| Crystal | Case | Method | Remark | Result |
|---|---|---|---|---|
| amorphous Ga2O3 | O atom (bonded to 3 Ga; 2.23 Å from the defect) at an O vacancy (charge +2; the missing O was bonded to 3 Ga; nearest metals Ga at 1.6 Å, Ga at 2.0 Å, Ga at 2.1 Å, Ga at 3.6 Å and Ga at 3.6 Å) | DFT (r2SCAN) | not checked against measurements; a learned potential made the glass; includes a lasting rearrangement of the glass; without the cell's charged background, about 0.2 eV higher per unit of positive charge; with the core hole its sign may differ | initial-state O 1s binding-energy shift (relative to its element's mean in the defect-free film) 0.62 eV; initial-state O 1s binding-energy shift (relative to the same atom without the defect) 0.70 eV |
| amorphous In-Ga oxide (In:Ga = 1:2) | O atom (bonded to 1 In and 2 Ga; 3.81 Å from the defect) at interstitial H (charge +1; as a hydroxyl; nearest metals Ga at 2.5 Å, In at 2.6 Å, Ga at 2.6 Å, In at 2.7 Å and In at 2.9 Å) | DFT (r2SCAN) | not checked against measurements; a learned potential made the glass; without the cell's charged background, about 0.2 eV higher per unit of positive charge; with the core hole its sign may differ | initial-state O 1s binding-energy shift (relative to its element's mean in the defect-free film) 0.06 eV; initial-state O 1s binding-energy shift (relative to the same atom without the defect) 0.11 eV |
| amorphous In-Zn oxide (In:Zn = 2:1) | O atom (bonded to 3 In and 1 Zn; 3.17 Å from the defect) at an O vacancy (charge 0; the missing O was bonded to 3 In and 1 Zn; nearest metals In at 1.7 Å, In at 2.2 Å, Zn at 2.3 Å, In at 2.7 Å and Zn at 3.4 Å) | DFT (r2SCAN) | not checked against measurements; a learned potential made the glass; it may ionize in a larger cell; with the core hole its sign may differ | initial-state O 1s binding-energy shift (relative to its element's mean in the defect-free film) 0.09 eV; initial-state O 1s binding-energy shift (relative to the same atom without the defect) -0.24 eV |
| amorphous Ga-Zn oxide (Ga:Zn = 5:1) | O atom (bonded to 3 Ga; 3.58 Å from the defect) at an O vacancy holding one H (charge -1; as H on metal; the missing O was bonded to 3 Ga; nearest metals Ga at 1.6 Å, Ga at 1.7 Å, Ga at 2.2 Å, Ga at 3.2 Å and Ga at 3.3 Å) | DFT (r2SCAN) | not checked against measurements; a learned potential made the glass; metals trap two of the electrons; without the cell's charged background, about 0.2 eV higher per unit of positive charge; with the core hole its sign may differ | initial-state O 1s binding-energy shift (relative to its element's mean in the defect-free film) -0.28 eV; initial-state O 1s binding-energy shift (relative to the same atom without the defect) -0.07 eV |
| amorphous In-Ga-Zn oxide (In:Ga:Zn = 3:2:1) | O atom (bonded to 2 In and 1 Ga; 3.05 Å from the defect) at an O vacancy holding one H (charge +1; as H on metal; the missing O was bonded to 2 In and 1 Ga; nearest metals In at 1.9 Å, In at 2.1 Å, Ga at 2.7 Å, Ga at 3.1 Å and Ga at 3.4 Å) | DFT (r2SCAN) | not checked against measurements; a learned potential made the glass; without the cell's charged background, about 0.2 eV higher per unit of positive charge; with the core hole its sign may differ | initial-state O 1s binding-energy shift (relative to its element's mean in the defect-free film) 0.02 eV; initial-state O 1s binding-energy shift (relative to the same atom without the defect) 0.06 eV |
| amorphous ternary oxide containing indium and zinc in a mole ratio of 1 to 2 | O atom (bonded to 1 In and 2 Zn; 2.85 Å from the defect) at interstitial H (charge -1; as H on metal; nearest metals Zn at 1.6 Å, In at 1.8 Å, Zn at 2.3 Å, Zn at 3.3 Å and In at 3.4 Å) | DFT (r2SCAN) | not checked against measurements; a learned potential made the glass; usually not the lowest form at this charge; without the cell's charged background, about 0.2 eV higher per unit of positive charge; with the core hole its sign may differ | initial-state O 1s binding-energy shift (relative to its element's mean in the defect-free film) -0.58 eV; initial-state O 1s binding-energy shift (relative to the same atom without the defect) -0.21 eV |
| amorphous Ga-Zn oxide (Ga:Zn = 2:1) | O atom (neighbours Ga at 1.90 Å (which has 4 O), Ga at 1.90 Å (4 O), Ga at 1.95 Å (4 O); 2.37 Å from the defect) at an O vacancy (charge +2; the missing O was bonded to 2 Ga and 2 Zn; nearest metals Ga at 2.2 Å, Zn at 2.4 Å, Ga at 2.4 Å, Zn at 2.7 Å and Zn at 2.8 Å) | DFT (r2SCAN) | not checked against measurements; a learned potential made the glass; without the cell's charged background, about 0.2 eV higher per unit of positive charge; with the core hole its sign may differ | initial-state O 1s binding-energy shift (relative to its element's mean in the defect-free film) 0.69 eV; initial-state O 1s binding-energy shift (relative to the same atom without the defect) 1.13 eV |
| amorphous Ga-Zn oxide (Ga:Zn = 1:1) | O atom (bonded to 1 Ga and 2 Zn; 3.81 Å from the defect) at interstitial H (charge -1; as a hydroxyl; nearest metals Zn at 2.4 Å, Ga at 2.4 Å, Zn at 2.4 Å, Zn at 2.6 Å and Ga at 3.2 Å) | DFT (r2SCAN) | not checked against measurements; a learned potential made the glass; metals trap two of the electrons; includes a lasting rearrangement of the glass; without the cell's charged background, about 0.2 eV higher per unit of positive charge; with the core hole its sign may differ | initial-state O 1s binding-energy shift (relative to its element's mean in the defect-free film) -0.34 eV; initial-state O 1s binding-energy shift (relative to the same atom without the defect) -0.20 eV |
| non-crystalline InGaZnO₄ | O vacancy (charge 0) | DFT (r2SCAN) | not checked against measurements; a learned potential made the glass; with the core hole its sign may differ; some sites may ionize in a larger cell; some sites include a lasting rearrangement of the glass | initial-state O 1s binding-energy shift (averaged over the O within 4 Å of the defect, relative to the same atoms without it, mean over 64 sites) 0.03 eV; initial-state O 1s binding-energy shift (averaged over the O within 4 Å of the defect, relative to the same atoms without it, lowest of 64 sites) -0.17 eV; initial-state O 1s binding-energy shift (averaged over the O within 4 Å of the defect, relative to the same atoms without it, highest of 64 sites) 0.24 eV; scatter (1σ) of the initial-state O 1s binding-energy shift (among 64 sites, each averaged over the O within 4 Å of the defect, relative to the same atoms without it) 0.08 eV |
| amorphous mixed oxide of indium, gallium and zinc in the atomic proportions 1:2:1 | O atom (bonded to 1 Ga and 2 Zn; 2.76 Å from the defect) at an O vacancy holding one H (charge -1; as H on metal; the missing O was bonded to 1 In, 1 Ga and 1 Zn; nearest metals Zn at 1.7 Å, Ga at 1.9 Å, In at 2.6 Å, Ga at 3.0 Å and Ga at 3.4 Å) | DFT (r2SCAN) | not checked against measurements; a learned potential made the glass; it may ionize in a larger cell; metals trap two of the electrons, and in HSE06 such forms are almost never as stable as charge +1; without the cell's charged background, about 0.2 eV higher per unit of positive charge; with the core hole its sign may differ | initial-state O 1s binding-energy shift (relative to its element's mean in the defect-free film) -0.48 eV; initial-state O 1s binding-energy shift (relative to the same atom without the defect) -0.11 eV |
| amorphous ternary oxide containing indium and gallium in a mole ratio of 1 to 1 | O atom (bonded to 3 In and 1 Ga; 3.67 Å from the defect) at an O vacancy holding one H (charge -1; as H on metal; the missing O was bonded to 3 In and 1 Ga; nearest metals Ga at 1.7 Å, In at 2.0 Å, In at 2.4 Å, In at 2.7 Å and In at 2.9 Å) | DFT (r2SCAN) | not checked against measurements; a learned potential made the glass; the structure isn't a minimum in HSE06; it may ionize in a larger cell; metals trap two of the electrons, and in HSE06 such forms are almost never as stable as charge +1; without the cell's charged background, about 0.2 eV higher per unit of positive charge; with the core hole its sign may differ | initial-state O 1s binding-energy shift (relative to its element's mean in the defect-free film) -0.24 eV; initial-state O 1s binding-energy shift (relative to the same atom without the defect) 0.03 eV |
| amorphous In-Ga-Zn oxide (In:Ga:Zn = 1:4:1) | O atom (bonded to 3 Ga; 3.34 Å from the defect) at interstitial H (charge -1; as H on metal; nearest metals Ga at 1.6 Å, Zn at 2.7 Å, Ga at 3.1 Å, Ga at 3.2 Å and Zn at 3.3 Å) | DFT (r2SCAN) | not checked against measurements; a learned potential made the glass; usually not the lowest form at this charge; without the cell's charged background, about 0.2 eV higher per unit of positive charge; with the core hole its sign may differ | initial-state O 1s binding-energy shift (relative to its element's mean in the defect-free film) 0.16 eV; initial-state O 1s binding-energy shift (relative to the same atom without the defect) -0.04 eV |
| amorphous ternary oxide containing indium and gallium in a mole ratio of 1 to 5 | O atom (bonded to 1 In and 2 Ga; to 1 In and 3 Ga without the defect; 2.66 Å from the defect) at an O vacancy holding one H (charge -1; as H on metal; the missing O was bonded to 3 Ga; nearest metals Ga at 2.0 Å, Ga at 2.2 Å, Ga at 2.2 Å, Ga at 3.4 Å and In at 3.5 Å) | DFT (r2SCAN) | not checked against measurements; a learned potential made the glass; it may ionize in a larger cell; metals trap two of the electrons, and in HSE06 such forms are almost never as stable as charge +1; without the cell's charged background, about 0.2 eV higher per unit of positive charge; with the core hole its sign may differ | initial-state O 1s binding-energy shift (relative to its element's mean in the defect-free film) -0.04 eV; initial-state O 1s binding-energy shift (relative to the same atom without the defect) -0.32 eV |